DFT results

Crystal; Space group; Case; Method; Remark; Result
the reaction SiHI* → SiI* + H* on Si-terminated tetragonal MoSi2(112); -; -; optB88-vdW//rev-vdW-DF2; "not checked against measurements; the surface itself rearranges"; reaction energy with each species adsorbed separately -0.10 eV
gas-phase dissociative electron attachment e⁻ + Mo(OEt) → Mo + OEt⁻; -; -; ωB97M-V//ωB97X-D3(BJ); not checked against measurements; thermochemical threshold at 0 K 1.44 eV
gas-phase reaction WH6 + H2O → WH5(OH) + H2; -; -; PBE0-D3(BJ); not checked against measurements; "heat of reaction at 298 K (ΔH, negative if exothermic) -137.9 kJ mol⁻¹; reaction entropy at 298 K and 1 bar -21 J/(mol K)"
Co at the (101̄2)[12̄10] symmetric tilt grain boundary in hcp Ru; -; substituting for Ru, 1.46 solute atoms per nm²; DFT (r2SCAN); the functionals differ on the solute's moment; magnetic moment of the Co solute 1.55 μB
reaction Co(Cp)* → Co* + (Cp)* on Al/Co-terminated CoAl(110); -; -; harmonic transition-state theory on optB88-vdW//rev-vdW-DF2; "the same calculation in rev-vdW-DF2 missed its lab check on barriers; a much lower path may exist; DFT didn't follow the whole path"; "lg(k_fwd/s⁻¹) at 200 °C -1.6; lg(k_fwd/s⁻¹) at 300 °C 0.9; lg(k_fwd/s⁻¹) at 400 °C 2.6"
non-crystalline SiO₂ with 4.1 surface OH groups per square nanometer; -; "bis(cyclopentadienyl)cobalt adsorbed on a full inhibitor layer of acetic acid (bound by AcOH + OH* → C2H3O2* + H2O; 3.4 per nm²), 1.45 nm² cell"; HSE06-D3(BJ)//r²SCAN+rVV10; "not checked against measurements; one patch of a glass that a learned potential made; the slab has a lower form"; molecular ΔE_ads (negative for binding) -0.64 eV
the reaction RhO(CH2CHCH2)* → Rh(CH2CHCH2)* + O* on Rh(211); -; -; optB88-vdW//rev-vdW-DF2; this method puts whole depositions too far uphill; reaction energy with each species adsorbed separately -0.19 eV
technetium–thallium neutral-atom pair in isolation; -; lowest electronic state found, spin-unrestricted; scalar-relativistic r²SCAN; -; "Nα − Nβ at R = 0.4 Å 2; Nα − Nβ at R = 0.45 Å 4; Nα − Nβ at R = 0.5 Å 2; Nα − Nβ at R = 0.6 Å 0.00; Nα − Nβ at R = 0.7 Å 0.00; Nα − Nβ at R = 0.8 Å 0.00"
InGaZnO₄ in the amorphous state; -; "O atom (bonded to 3 Ga; 3.65 Å from the defect) at interstitial H (charge +1; as a hydroxyl; nearest metals Ga at 2.4 Å, Ga at 2.6 Å, In at 2.7 Å, In at 2.8 Å and In at 2.8 Å)"; DFT (r2SCAN); "such values missed their lab check; a learned potential made the glass"; "C_Q (e²qQ/h) of ¹⁷O 4.64 MHz; electric field gradient asymmetry parameter 0.28"
chlorine at the Σ9 (114)[11̄0] symmetric tilt grain boundary in fcc copper; -; one solute atom per 1.08 nm²; DFT (r2SCAN); only its sign was checked against measurements; "change in ideal work of separation per segregant atom, Rice-Wang thermodynamic model, segregant remaining at its as-fractured site (negative if embrittling) -2.47 eV; work of separation with solute minus that without, per area (solute not moved to another surface site after cleavage) -0.36 J m-2"
gas-phase negative ion formation via e⁻ + SO₂(OH) → SO(OH)⁻ + O; -; -; B2GP-PLYP-D3(BJ)//ωB97X-D3(BJ); not checked against measurements; thermochemical threshold at 0 K 2.71 eV
fragmentation of an isolated BCl(OH₂) molecule into BCl⁻ and H₂O upon electron attachment; -; -; PBE0-D3(BJ)//ωB97X-D3(BJ); not checked against measurements; thermochemical threshold at 0 K 0.02 eV
the gas-phase reaction WO2Cl2 → WO2Cl + Cl; -; -; a collision-limit estimate on ωB97M(2)//PBE0-D3(BJ) with Lindemann falloff; not checked against measurements; log k upper limit (base 10, k in s⁻¹) at 300 °C and 100 Pa N₂ -24.3
peroxide defect formed by hole self-trapping (charge state +2) in amorphous In-Ga-Zn-O (In:Ga:Zn = 2:1:2); -; on atoms within a few Å of an O site at the top of the valence band, originally bonded to Zn at 1.85 Å, Zn at 1.90 Å, In at 2.11 Å; HISS; "a learned potential made the glass; not checked against measurements, and a related check on crystals missed; one site in one model"; "trap depth Ec − Et (+2/0) 1.67 eV; trap level Et − Ev (+2/0) 1.63 eV"
gas-phase dissociative ionization e⁻ + BMeBr → BBr + CH3⁺ + 2 e⁻; -; -; B2GP-PLYP-D3(BJ)//ωB97X-D3(BJ); not checked against measurements; thermochemical threshold at 0 K 12.69 eV
gaseous Co(HCOO)Cp; -; -; PW6B95-D3(BJ)//ωB97X-D3(BJ); -; energy of the doublet relative to the quartet 29.0 kJ/mol
amorphous Si2N2O; -; reaction Si-O + HBr → Si-Br + H-O of one molecule with one Si-O bond, at one 1.64 Å bond picked as typical, with the attacked Si bonded to 1 O and 3 N, and the leaving O to 2 Si at an angle of 126° to the bond; r²SCAN+rVV10; "this method missed its lab check on reaction energies; a learned potential made the glass; other bonds change too"; "Gibbs free energy of reaction at 25 °C with each gas at 1 bar 2.08 eV; Gibbs free energy of reaction at 400 °C with each gas at 1 bar 2.69 eV; Gibbs free energy of reaction at 900 °C with each gas at 1 bar 3.45 eV"
CH₃C(CH₃)NH on Mo(111); -; -; rev-vdW-DF2; -; "shortest C–Mo bond length between adsorbate and surface 2.38 Å; shortest N–Mo bond length between adsorbate and surface 2.15 Å; C–C bond length in the adsorbate 1.52 Å; intra-adsorbate C–N bond length 1.45 Å"
one W atom on free-standing graphene with a divacancy; -; -; HSE06+rVV10 on r²SCAN+rVV10 geometries; "not checked against measurements; assumes that the spin changes freely; leaving the opening costs more"; penetration barrier through the sheet from the landing site 1.37 eV
fragmentation of an isolated MoOCl(OH) molecule into MoOCl⁻ and OH upon electron attachment; -; -; r²SCAN-D4//ωB97X-D3(BJ); "not checked against measurements; a ground state's spin is unsure"; thermochemical threshold at 0 K 3.26 eV
a-Si₃N₄ surface bearing 4.3 NH₂ groups and 4.3 NH groups per nm²; -; "reaction N-H* + MoO2Cl2 → N-MoO2Cl* + HCl at a full inhibitor layer of HCOOH (bound by HCOOH + NH2* → CHO2* + NH3; 4.3 per nm²), less one molecule per cell,, 1.16 nm² cell, gas at 10 Pa"; transition-state theory on optB88-vdW//r²SCAN+rVV10; "not checked against measurements; its edge-sharing tetrahedra may be unusually reactive; one patch of a glass that a learned potential made; the slab has a lower form; with estimated vibrations"; "activation energy for reaction out of the adsorbed state from the Arrhenius equation at 400 °C 1.17 eV; log10 of the rate constant from the adsorbed state in s⁻¹ at 400 °C 4.5; log10 of the back-reaction rate constant in s⁻¹ at 400 °C 7.0; Arrhenius-form activation energy for release of the gaseous product from the surface at 400 °C 0.46 eV; log10 of the desorption rate constant of the gaseous product in s⁻¹ at 400 °C 11.2; decadic logarithm of the reaction probability per incident molecule at 400 °C -4.2"
amorphous In-Ga-Zn oxide (In:Ga:Zn = 5:1:6); -; "Zn atom (bonded to 4 O; 2.89 Å from the defect) at interstitial H (charge -1; as a hydroxyl; nearest metals Zn at 2.4 Å, Zn at 2.5 Å, In at 2.7 Å, Zn at 2.9 Å and Zn at 3.3 Å)"; LAK on r²SCAN geometries; "such values missed their lab check; a learned potential made the glass; it may ionize in a larger cell; metals trap two of the electrons, and in HSE06 such forms are almost never as stable as charge +1"; ⁶⁷Zn quadrupolar coupling constant C_Q 10.6 MHz
amorphous HfO₂ on an amorphous InGa₃Zn₂O₈ substrate; -; model's 5 O atoms bonded to two Ga, one In and one Zn in the amorphous InGa3Zn2O8 in a stack; PBEsol on HSE06 geometries; "atoms' shifts narrowly missed their lab check; one small model of the interface"; "mean initial-state ΔBE(O 1s) relative to the a-InGa₃Zn₂O₈ interior average 0.14 eV; minimum initial-state ΔBE(O 1s) vs. mean line in the a-InGa₃Zn₂O₈ interior -0.39 eV; highest initial-state O 1s binding energy shift with respect to the average inside the a-InGa₃Zn₂O₈ 0.67 eV"
amorphous In-Ga-Zn oxide (In:Ga:Zn = 1:3:2); -; In atom (bonded to 5 O at 2.08 to 2.20 Å), defect-free, quenched sample 5; r²SCAN with semicore states; "such values missed their lab check, which had only other elements; a learned potential made the glass"; ¹¹⁵In NQCC (C_Q) -129 MHz
orthorhombic Pca2₁ HfO₂; -; (011) film at -1% biaxial strain, uniform polarization reversal with oxygen crossing the cation planes, through Pbcm; DFT-PBEsol; "the same calculation in r2SCAN+rVV10 missed its lab check; real films switch at far lower fields"; "forward intrinsic coercive field (maximum-slope estimate from the switching path) 18.4 MV/cm; backward-switching intrinsic Ec, from the steepest gradient of the energy–polarization path 18.4 MV/cm"
hexagonal cadmium monosulfide; No. 186; I_S at the (0001) I2 stacking fault, charge +1; DFT (r2SCAN); not checked against measurements; "dopant segregation energy at the site closest to the fault plane, taken from the side of the polar fault with the lower dopant energy, negative values meaning segregation is favored 0.009 eV; minimum segregation energy over sites near the planar fault, for the side of the polar fault on which the defect has the lower energy, negative if bound to the fault -0.001 eV"
baddeleyite (zirconium(IV) oxide); -; Hᵢ–La_Zr complex, charge -2, C1 symmetry, local vibrational mode: the 2nd highest of 3; DFT (r2SCAN); -; "harmonic frequency 1212 cm^-1; harmonic frequency calculated in the 72-atom host supercell with one k-point 1229 cm^-1; wavenumber ν̃ in the harmonic approximation for ²H on the defect's H site 878 cm^-1"
elemental silicon; -; Au_Si–Al_Si complex, net spin 1 μB at charge -1 and 0 μB at charge -2; hybrid DFT (HSE06); such energies were too low in their lab check; "vertical photoionisation energy for electron release from charge state -2 0.27 eV; vertical photoluminescence energy for hole capture at charge -2 0.87 eV; E_opt (vertical), hole photoionization to the valence band from charge -1 1.14 eV"
polar o-phase (Pca21) Hf₀.₅Zr₀.₅O₂ (010) film with 6 layers of metal ions and vacuum on both sides; -; polar axis c, Hf and Zr in alternate planes, with 1 × (3 O replaced by 2 N) on each face per 27 Å² cell; r²SCAN+rVV10; not checked against measurements; "expansion (+) or contraction (−) of the 1–2 cation layer spacing relative to bulk (numbering starts at the face with the higher vacuum level) -2.0 %; expansion (+) or contraction (−) of the 2–3 cation layer spacing relative to bulk (numbering starts at the face with the higher vacuum level) -0.6 %; expansion (+) or contraction (−) of the 3–4 cation layer spacing relative to bulk (numbering starts at the face with the higher vacuum level) -0.5 %; expansion (+) or contraction (−) of the 4–5 cation layer spacing relative to bulk (numbering starts at the face with the higher vacuum level) -0.2 %; expansion (+) or contraction (−) of the 5–6 cation layer spacing relative to bulk (numbering starts at the face with the higher vacuum level) -9.8 %"
gas-phase negative ion formation via e⁻ + WOF₂ → WOF⁻ + F; -; -; r²SCAN-D4//ωB97X-D3(BJ); "not checked against measurements; a ground state's spin is unsure"; thermochemical threshold at 0 K 4.67 eV
hexagonal molybdenum monophosphide; No. 187; free-standing wire, 1.2 nm across and running along [101̄0],, 44 atoms per repeat, as Mo22P22; DFT (r2SCAN); "magnetic here, unlike the bulk, perhaps spuriously; functionals differ widely on its moments"; "maximum atomic magnetic moment 1.34 μB; minimum atomic magnetic moment m_min (negative when opposite to the largest moment) -1.11 μB; summed site magnetic moments Σm_i per 44-atom cell 2.41 μB"
CH3CHCHC(CH3)O adsorbed on Al-terminated θ-CuAl2(001); -; -; detailed balance with unit sticking on RPBE//rev-vdW-DF2; the same calculation in rev-vdW-DF2 missed its lab check on binding energies; "log10 of the rate constant for desorption in s⁻¹ at 200 °C 6.9; log10 of the rate constant for desorption in s⁻¹ at 300 °C 9.0; log10 of the rate constant for desorption in s⁻¹ at 400 °C 10.4"